With PBEsol on HSE06 geometries, we obtain for the As_N–Ca_Ga center in wurtzite gallium(III) nitride (charge 0, spin 1/2, about C3v symmetry, nucleus: Ga with 4 N at 1.92 to 2.02 Å, 5.06 Å from the atom with the most spin, mean of 3 alike) a ⁶⁹Ga nuclear quadrupole coupling eQV_zz/h of 15.3 MHz and a N↑ − N↓ in the atom's Voronoi cell of 0.002 electrons.
With HSE06, we obtain for the Al_Ga–Be_Ga center in monoclinic gallium(III) oxide (charge +1, spin 1, on the Ga site with 4 O at a mean 1.84 Å and the Ga site with 6 O at a mean 2.00 Å, about C1 symmetry, nucleus: Ga with 4 O at 1.81 to 1.93 Å, 3.37 Å from the atom with the most spin) (remark: the sign means little, as η is near 1) a ⁶⁹Ga nuclear quadrupole coupling eQV_zz/h of 31.2 MHz and an electric field gradient asymmetry parameter of 0.90.